When polar orthorhombic (Pca21) HfO2 with Y on 6.25% of the cation sites and compensating vacancies on 1.56% of the O sites (fully relaxed, one Hf30Y2O63 SQS, lowest unconstrained polarization switching pathway found for 32 f.u.) is calculated with HSE06 on r2SCAN+rVV10 geometries, the theoretical VBM–CBM gap (at the transition state) is 4.9 eV. When polar orthorhombic Hf0.5Zr0.5O2 (space group 29) with a cation-site Ti fraction of 6.25% (in-plane lattice fixed to the polar phase's (001) plane at -1% biaxial strain, most stable orientation of this phase, one Hf15Zr15Ti2O64 special quasirandom structure) is calculated with HSE06 on r2SCAN+rVV10 geometries (remark: not checked against measurements), the theoretical VBM–CBM gap (counting any defect levels) is 4.7 eV. When MgO is calculated with HSE06 on r2SCAN+rVV10 geometries, the theoretical VBM–CBM gap is 6.7 eV. Measurements on it find a band gap of 7.8 eV (rock-salt, approximate). When yttrium-doped Al0.75Sc0.25N, hexagonal BN-like polymorph with planarity enforced, 12.5% cation-site doping (zero external stress, random alloy modelled by one Al30Sc12Y6N48 SQS) is calculated with LDA (remark: the same calculation in HSE06 missed its lab check), the theoretical VBM–CBM gap (counting any defect levels) is 1.4 eV. When polar Pca2₁ HfO2 with cation-site fractions of 6.25% Y and 6.25% Nb (zero external stress, random alloy modelled by one Hf28Y2Nb2O64 SQS) is calculated with HSE06 on r2SCAN+rVV10 geometries (remark: not checked against measurements), the theoretical VBM–CBM gap (counting any defect levels) is 4.7 eV. We ran DD-PBE0 on r2SCAN+rVV10 geometries on TiO2 (anatase, 8 f.u.) with Be on 1 of the Ti sites and F on 2 of the O sites (relaxed to zero stress, lowest-energy configuration sampled, SG P1) (remark: not checked against measurements) and found that its theoretical VBM–CBM gap is 3.9 eV. We ran r2SCAN+rVV10 on boron-doped zinc blende AlN, 12.5 at.% on the cation sublattice (zero external stress, random alloy modelled by one Al42B6N48 SQS) (remark: the same calculation in HSE06 missed its lab check) and found that its theoretical VBM–CBM gap (counting any defect levels) is 3.8 eV. When polar orthorhombic Hf0.5Zr0.5O2 (space group 29) with a cation-site Ce fraction of 6.25% (ε = +1% (biaxial), (111) film, Hf15Zr15Ce2O64 SQS supercell, uniform P reversal, spacer and polar layers trading places) is calculated with HSE06 on r2SCAN+rVV10 geometries (remark: another path to the same state is lower), the theoretical VBM–CBM gap (at the transition state) is 4.1 eV. We ran HSE06 on r2SCAN+rVV10 geometries on Er-doped wurtzite GaN with Er on 8.33% of cation sites (stress-free, single Ga44Er4N48 special quasirandom structure, collective polarization reversal through the hexagonal-BN-like intermediate) (remark: 4f levels left out) and found that its theoretical VBM–CBM gap (at the transition state) is 2.6 eV. When the non-polar Pbcn phase of HfO2 with 6.25% of the cations replaced by In and 6.25% by Ta (zero external stress, random alloy modelled by one Hf28In2Ta2O64 SQS) is calculated with LDA (remark: not checked against measurements), the theoretical VBM–CBM gap (counting any defect levels) is 4.2 eV. When monoclinic P21/c ZrO2 doped with 9.38% Ge on the cation sites (zero external stress, random alloy modelled by one Zr29Ge3O64 SQS) is calculated with HSE06 on r2SCAN+rVV10 geometries (remark: not checked against measurements), the theoretical VBM–CBM gap (counting any defect levels) is 5.3 eV. When B-doped wurtzite GaN with B on 16.7% of cation sites ((0001) film, biaxial strain ε = -2%, one quasi-random cation arrangement in a Ga40B8N48 cell) is calculated with HSE06 on r2SCAN+rVV10 geometries (remark: this method missed its lab check), the theoretical VBM–CBM gap (counting any defect levels) is 3.7 eV. When monoclinic (P21/c) Hf0.5Zr0.5O2 with Er on 18.8% of the cation sites and compensating vacancies on 4.69% of the O sites (stress-free, one quasi-random Hf13Zr13Er6O61 cell) is calculated with HSE06 on r2SCAN+rVV10 geometries (remark: not checked against measurements; 4f levels left out), the theoretical VBM–CBM gap (counting any defect levels) is 5.2 eV. When Hf0.5Zr0.5O2 in the tetragonal P42/nmc phase with 12.5% cerium substitution on the cation sublattice (in-plane lattice fixed to the polar phase's (111) plane at -2% biaxial strain, most stable orientation of this phase, one Hf14Zr14Ce4O64 special quasirandom structure) is calculated with r2SCAN (remark: not checked against measurements; the tetragonal cell is distorted, and is tetragonal only on average), the theoretical VBM–CBM gap (counting any defect levels) is 2.4 eV. We ran LDA on polar orthorhombic (Pca21) ZrO2 with Mg on 3.12% of the cation sites and compensating vacancies on 1.56% of the O sites ((111) film, biaxial strain ε = +2%, one quasi-random cation arrangement in a Zr31MgO63 cell) (remark: not checked against measurements) and found that its theoretical VBM–CBM gap (counting any defect levels) is 3.6 eV. When In/Ta co-substituted rutile TiO2 (2 In and 2 Ta per 8 f.u., each replacing one Ti) (lowest arrangement found, stress-free, space group Ima2) is calculated with HSE06 on r2SCAN+rVV10 geometries (remark: not checked against measurements), the theoretical VBM–CBM gap is 3.9 eV. When rock salt AlN with Zn on 4.17% of the cation sites and Hf on 4.17% of the cation sites (stress-free, one quasi-random Al44Zn2Hf2N48 cell) is calculated with PBEsol (remark: the same calculation in HSE06 missed its lab check), the theoretical VBM–CBM gap (counting any defect levels) is 2.8 eV. We ran HSE06 on r2SCAN+rVV10 geometries on Nd-doped monoclinic HfO2 (P21/c) with Nd on 6.25% of cation sites and charge-compensating vacancies on 1.56% of O sites (in-plane lattice fixed to the polar phase's (111) plane at +2% biaxial strain, most stable orientation of this phase, one Hf30Nd2O63 special quasirandom structure) (remark: not checked against measurements; 4f levels left out) and found that its theoretical VBM–CBM gap (counting any defect levels) is 5.1 eV. We ran r2SCAN+rVV10 on scandium-doped GaN, hexagonal BN-like polymorph with planarity enforced, 25% cation-site doping (epitaxially strained to the (0001) plane of the wurtzite phase at +1% biaxial strain, single Ga36Sc12N48 SQS) (remark: the same calculation in HSE06 missed its lab check) and found that its theoretical VBM–CBM gap (counting any defect levels) is 2.3 eV. We ran HSE06 on r2SCAN+rVV10 geometries on Be,O-codoped wurtzite GaN with 4.17% of the cation sites occupied by Be and 4.17% of the anion sites by O (stress-free, single Ga46Be2N46O2 special quasirandom structure, collective polarization reversal through the hexagonal-BN-like intermediate) and found that its theoretical VBM–CBM gap (at the transition state) is 2.7 eV. We ran PBEsol on zinc blende Al0.67Sc0.33N with Be on 4.17% of the cation sites and O on 4.17% of the anion sites (stress-free, one quasi-random Al30Sc16Be2N46O2 cell) (remark: the same calculation in HSE06 missed its lab check) and found that its theoretical VBM–CBM gap (counting any defect levels) is 2.8 eV.